When L12 PtPd3 (Pm-3m) is calculated with PET-OMAD-S (machine-learned potential), the formation energy is -0.03 eV per atom.

When NbAs2 (P6422) is calculated with GGA-PBEsol, the lowest optical phonon at the zone centre (negative if imaginary) is 100.2 cm⁻¹.

When AlLiTe2O8 (C2/m) (at the lattice parameters of LiAlSe2O8) is calculated with r2SCAN meta-GGA, the lowest optical phonon at the zone centre (negative if imaginary) is 110.2 cm⁻¹, the mean electronic relative permittivity is 3.526 and the long-wavelength refractive index (mean over directions) is 1.878.

When In5AlP3As3 (P3m1) is calculated with r2SCAN meta-GGA, the lowest optical phonon at the zone centre (negative if imaginary) is 32.87 cm⁻¹, the mean lattice thermal conductivity at 300 K is 23.55 W/(m K), the lattice thermal conductivity across the c axis at 300 K is 26.60 W/(m K) and the mean lattice thermal conductivity at 300 K with a single isotope of each element is 23.62 W/(m K).

When HfWO4 (Imm2) is calculated with GGA-PBEsol, the elastic Debye temperature is 189.4 K.

We ran HSE06 hybrid DFT on PbHgK2O4 (P2/m) (remark: without LO-TO splitting) and found that its highest zone-center phonon is 484 cm⁻¹.

When HgPb4S3Se2 (R3m) is calculated with LAK, the hole mass (harmonic mean over directions) is 0.583 m_e.

We ran BEEF-vdW on Au2HgSiSe4 (I-42m) and found that its volume is 27.2 Å³ per atom.

When CuAgAuPd (P4mm) is calculated with GGA-PBEsol, the phonon-limited resistivity at 300 K is 2.5 μΩ cm.

We ran vdW-DF3-opt1 on Au2GeS3 (Cc) and found that its calculated smallest direct gap is 0.386 eV.

When BiNbO4 (C2/c) (+2% biaxial strain in the (001) plane, other dimensions held) is calculated with HSE06 hybrid DFT, the calculated band gap is 3.93 eV. As measured, unstrained BiNbO4 (phase not stated) has a band gap of 2.6 eV.

When 4H-SiC (P63mc) is calculated with HSE06 hybrid DFT, the calculated band gap is 3.15 eV. In experiments on SiC (P63mc), the band gap is 3.26 eV (4H, below 5 K).

When Nb4CN3 (P-3m1) is calculated with r2SCAN meta-GGA, the formation energy is -1.15 eV per atom.

We ran GGA-PBEsol on Y6TeO12 (R-3) and found that its lowest optical phonon at the zone centre (negative if imaginary) is 117.3 cm⁻¹.

When Sb2CrO2Te3 (I4/mmm) is calculated with HSE06 hybrid DFT, the calculated band gap is 0.00 eV.

When Al4AsS3 (I4/mmm) is calculated with DFT-LDA, the lowest optical phonon at the zone centre (negative if imaginary) is 96.87 cm⁻¹.

When PbGe9 (I-4m2) is calculated with MACE-MPA-0 (machine-learned potential), the elastic constant C44 is 34.47 GPa, the Poisson's ratio (Hill average) is 0.291, the longitudinal speed of sound in a polycrystal is 4.184 km/s, the transverse speed of sound in a polycrystal is 2.271 km/s and the elastic Debye temperature is 258.1 K.

We ran HSEsol on NiIn (P6/mmm) (on the lattice of CuIn) and found that its density of states within about 0.2 eV of the Fermi level is 0.356 states/eV per atom, its spin polarisation near the Fermi level is 12.65 % and its largest spin moment on one atom is 0.080 μB.

We ran r2SCAN meta-GGA on ZnMg3S2Te2 (C2) and found that its volume is 26.7 Å³ per atom.

We ran DFT-LDA on Zr3Ir2AgAl3 (P-62m) and found that its volume is 17.1 Å³ per atom.

We ran GGA-PBEsol on GaInBP3 (P3m1) (remark: doubtful: the gap is so narrow that the bands may be inverted) and found that its hole mass (harmonic mean over directions) is 0.190 m_e.

We ran r2SCAN meta-GGA on Nb5Re (P4/mmm) and found that its volume is 17.4 Å³ per atom.

We ran PET-MAD-S 1.6 (machine-learned potential) on In5P2As2Sb (R3m) (remark: without LO-TO splitting) and found that its highest zone-center phonon is 322 cm⁻¹.

We ran r2SCAN meta-GGA on Ta3Pt2 (Fmmm) and found that its density of states within about 0.4 eV of the Fermi level is 0.722 states/eV per atom and its highest zone-centre vibration of the computed cell is 176.3 cm⁻¹.